First-principles data

compound; space group; case; method; Cr magnetic moment at the saddle point [μ_B]
WC; P-6m2, no. 187; Cr diffusing by the vacancy mechanism, occupying the W lattice site, associated with a missing W atom; optB86b-vdW on r²SCAN geometries; 0.34